Computed values

Task: estimate the DFT-r2SCAN result for diffusion of the interstitial F along the Σ3 (112)[1-10] symmetric tilt grain boundary in L12 Al3Sc (remark: not checked against measurements).
Answer: ΔE_seg (reference: same defect in bulk Al3Sc, negative = segregation favored) -1.12 eV

Task: estimate the DFT-r2SCAN result for diffusion of the interstitial O along the coincidence interface of Al3Sc(111) with Ru(0001) (matched at 3:13 surface cells, rotated by 16.1°, Ru strained by 2.7% and 2.7%) (remark: this method missed its lab check; an idealized interface).
Answer: ΔE_seg (reference: same defect in bulk Al3Sc, negative = segregation favored) -0.57 eV

Q: What does RPBE give for diffusion of the interstitial C along the coincidence interface of Al3Sc(111) with Ta-terminated WC-type TaN(0001) (lattices matched 1:4 by surface cells, in-plane rotation 0°, TaN lattice strained to fit by -1.6% and -1.6%) (remark: the same calculation in r2SCAN missed its lab check; an idealized interface)?
A: The ΔE_seg (reference: same defect in bulk Al3Sc, negative = segregation favored) is -0.61 eV.